{"compound": "BiSbP2Te6", "space_group": "No. 8", "system": "biaxially strained by -4.5% in the (100) plane", "method": "r²SCAN+D3(BJ)", "a [angstrom]": 15.04, "b [angstrom]": 3.920, "cell length c [angstrom]": 9.952, "density [g/cm^3]": 6.585, "average nearest-neighbor distance [angstrom]": 2.736, "shortest Te–neighbor distance in the first coordination shell [angstrom]": 2.538}
{"compound": "PtNi3Ge2", "space_group": "P4mm", "method": "SCAN", "589 nm reflectivity [%]": 53.02, "index of refraction at 589 nm": 3.232, "Im(ñ) at 589 nm": 3.100, "index of refraction at 193 nm": 1.630, "Im(ñ) at 193 nm": 1.993}
{"compound": "Ba6Pt5O15", "space_group": "R32", "system": "on the lattice of Ba6Ni5O15", "method": "DFT-r2SCAN", "average nearest-neighbor distance [angstrom]": 2.106, "⟨d⟩ from the Pt site to its 6 NNs [angstrom]": 2.066}
{"compound": "hafnium titanium silicide HfTi3Si4", "space_group": "No. 47", "system": "under uniaxial strain of -2% in the [100] direction", "method": "DFT-PBEsol", "density of states N(E) averaged over approximately EF ± 0.2 eV [states/eV per atom]": 0.576, "E_strain [meV per atom]": 2.408, "applied uniaxial stress (σ > 0 for tension) [GPa]": -2.480}
{"compound": "open-framework Si (Si24)", "system": "shear strain of +2.25% between the [010] and [100] directions", "method": "DFT-HSE06", "calculated energy band gap [eV]": 1.05, "experiment": "unstrained Si (open-framework Si24, Cmcm): band gap 1.3 eV (quasidirect)"}
{"compound": "intermetallic Ta2CrRu", "space_group": "No. 123", "method": "HISS", "elastic Debye temperature θD [K]": 424.4}
{"compound": "niobium selenide Nb2Se", "space_group": "No. 129", "method": "rVV10", "ΔEf [eV per atom]": -0.48}
{"compound": "calcium nickel chloride CaNiCl6", "space_group": "No. 148", "method": "DFT-HSE06", "ΔEf [eV per atom]": -1.11}
{"compound": "Sc3CP", "space_group": "No. 63", "method": "PET-OMAD-S (machine-learned potential)", "bulk modulus B [GPa]": 106}
{"compound": "vanadium selenide VSe", "space_group": "No. 194", "method": "v2-sregTM", "remark": "not the ground state", "net spin moment [μB per atom]": 1.41}
{"compound": "Sn2SeTe", "system": "sheet, -1.2% biaxial strain in its plane", "method": "DFT-HSE06", "calculated energy band gap [eV]": 0.65}
{"compound": "Sc2AlN3", "space_group": "Cm", "method": "DFT-r2SCAN", "calculated energy band gap [eV]": 1.71}
{"compound": "ruthenium oxide RuO4", "space_group": "No. 15", "system": "at a pressure of 3 GPa", "method": "B1WC", "calculated energy band gap [eV]": 3.34}
{"compound": "intermetallic RuCu5Al", "space_group": "No. 160", "method": "PET-OMAD-S (machine-learned potential)", "stiffness matrix element C44 [GPa]": 55.83, "Hill-averaged Poisson ratio": 0.342, "speed of sound (longitudinal, polycrystalline) [km/s]": 5.244, "polycrystalline shear wave velocity [km/s]": 2.567, "elastic Debye temperature θD [K]": 372.7}
{"compound": "MgBe2Zn2S5", "space_group": "R3m", "system": "-3% biaxial strain in the (10-10) plane", "method": "GAM", "volume per atom [Å^3/atom]": 18.1}
{"compound": "intermetallic MnCo7", "space_group": "No. 225", "method": "DFT-PBEsol", "a [angstrom]": 6.925, "density [g/cm^3]": 9.351, "average nearest-neighbor distance [angstrom]": 2.448, "shortest Mn–neighbor distance in the first coordination shell [angstrom]": 2.448, "longest Mn bond length in the first coordination shell [angstrom]": 2.448}
{"compound": "Mg2TiAu2Ga2", "space_group": "R-3m", "method": "PET-MAD-S 1.6 (machine-learned potential)", "stiffness matrix element C44 [GPa]": 47.67, "Hill-averaged Poisson ratio": 0.302, "speed of sound (longitudinal, polycrystalline) [km/s]": 4.357, "polycrystalline shear wave velocity [km/s]": 2.320, "elastic Debye temperature θD [K]": 295.8}
{"compound": "Ba3SrGe2O6", "space_group": "No. 164", "system": "biaxially strained by +2% in the (10-10) plane", "method": "DFT-PBEsol", "mh* (harmonic average over directions) [m_0]": 0.946, "E_strain [meV per atom]": 4.014, "average in-plane stress (tensile positive) [GPa]": 1.878}
{"compound": "intermetallic Mo8Zn", "space_group": "No. 139", "method": "PET-OMat-S (machine-learned potential)", "minimum optical phonon frequency ω_min at the Γ point (imaginary modes negative) [1/cm]": 109.9}
{"compound": "B2 CoFe", "system": "biaxially strained by +1.5% in the (110) plane", "method": "PET-OMat-S (machine-learned potential)", "E_strain [meV per atom]": 5.304, "average in-plane stress (tensile positive) [GPa]": 4.838}
{"compound": "lithium cadmium indium selenide LiCd2InSe4", "space_group": "No. 121", "method": "HSE12s", "calculated minimum direct energy gap [eV]": 2.225}
{"compound": "Au3AgIn3Bi2", "space_group": "C2221", "system": "on the lattice of Au3AgIn3Sb2", "method": "DFT-r2SCAN", "density of states N(E) averaged over approximately EF ± 0.4 eV [states/eV per atom]": 0.331}
{"compound": "lithium magnesium silicide Li2MgSi", "space_group": "No. 216", "method": "DFT-r2SCAN", "density [g/cm^3]": 1.727, "average nearest-neighbor distance [angstrom]": 2.746, "a [angstrom]": 6.341, "⟨d⟩ from the Mg site to its 8 NNs [angstrom]": 2.746}
{"compound": "C28H32CdO9", "space_group": "No. 5", "system": "at a pressure of 3 GPa", "method": "r²SCAN+D3(BJ)", "remark": "doubtful", "longest Cd bond length in the first coordination shell [angstrom]": 2.742}